First-principles data

Within DFT-LDA, ZrGeO4 (Cmmm) is found to have a m$_{h}$* (harmonic average over directions) of 1.656 m0, a G$_{H}$ of 111.8 GPa, an E$_{Hill}$ of 289.3 GPa, a polycrystalline Poisson's ratio ν (Hill average) of 0.294 and a polycrystalline longitudinal sound velocity of 8.126 km/s. CaZn$_{2}$As$_{2}$ (P$\bar{3}$m1, trigonal) ((0001) biaxial strain, ε = -3%) was studied in DFT (PBEsol), where its m$_{h}$* (harmonic average over directions) equals 0.152 m0, its strain energy per atom equals 19.77 meV/atom and its mean in-plane stress σ$_{∥}$ (positive = tensile) equals -5.320 GPa. Within DFT (PBEsol), CuCd$_{2}$GaTe$_{4}$ (I$\bar{4}$, tetragonal) is found to have a m$_{h}$* (harmonic average over directions) of 0.093 m0, a G$_{H}$ of 19.11 GPa, an E$_{Hill}$ of 50.61 GPa, a single-crystal elastic constant C11 of 64.85 GPa and a single-crystal elastic constant C12 of 40.19 GPa. Within DFT (PBEsol), Zn4HfSn3O12 (P-1) (remark: doubtful: two programs disagree under PBEsol) is found to have a m$_{h}$* (harmonic average over directions) of 1.966 m0. Within DFT (PBEsol), BaMgTe2 (R3m) is found to have a m$_{h}$* (harmonic average over directions) of 0.261 m0, a G$_{H}$ of 19.58 GPa, an E$_{Hill}$ of 50.30 GPa, a single-crystal elastic constant C11 of 57.87 GPa and a single-crystal elastic constant C12 of 29.14 GPa. ordered Sn$_{0.5}$Si$_{2.5}$N$_{4}$ (Pm, monoclinic) was studied in MVS, where its m$_{h}$* (harmonic average over directions) equals 1.185 m0. Within WC, ZrCoAs (F$\bar{4}$3m, cubic) is found to have a m$_{h}$* (harmonic average over directions) of 1.261 m0. TiSiO$_{4}$ (I$\bar{4}$, tetragonal) was studied in rMS-RPBEl (remark: doubtful), where its m$_{h}$* (harmonic average over directions) equals 1.685 m0. Mg$_{3}$AlGaS$_{6}$ (R3m, rhombohedral) was studied in OFR2, where its m$_{h}$* (harmonic average over directions) equals 0.829 m0. Rb$_{6}$Au$_{4}$BrCl (I4/mmm, tetragonal) was studied in PBEsol+D3(BJ), where its m$_{h}$* (harmonic average over directions) equals 0.217 m0. In$_{3}$AlSbPAs$_{2}$ (Cm, monoclinic) was studied in LAK, where its m$_{h}$* (harmonic average over directions) equals 0.154 m0. Within DFT (PBEsol), BeZn$_{2}$S$_{2}$Se (I$\bar{4}$m2, tetragonal) is found to have a m$_{h}$* (harmonic average over directions) of 0.370 m0, a G$_{H}$ of 38.13 GPa, an E$_{Hill}$ of 98.65 GPa, a single-crystal elastic constant C11 of 138.5 GPa and a single-crystal elastic constant C12 of 36.21 GPa. Within r2SCAN+rVV10, Cs4Li4PoTe3 (I4mm) is found to have a m$_{h}$* (harmonic average over directions) of 0.748 m0. Sr3Ag2Cd2P4 (P-3m1) was studied in r2SCAN meta-GGA, where its m$_{h}$* (harmonic average over directions) equals 0.138 m0, its G$_{H}$ equals 38.35 GPa, its E$_{Hill}$ equals 95.03 GPa, its single-crystal elastic constant C11 equals 131.3 GPa and its single-crystal elastic constant C12 equals 43.05 GPa. FrBe$_{2}$BO$_{3}$F$_{2}$ (R32, rhombohedral) was studied in r2SCAN meta-GGA, where its m$_{h}$* (harmonic average over directions) equals 2.310 m0. VInSbF$_{6}$ (P3, trigonal) was studied in SCAN+rVV10 (remark: doubtful), where its m$_{h}$* (harmonic average over directions) equals 6.734 m0.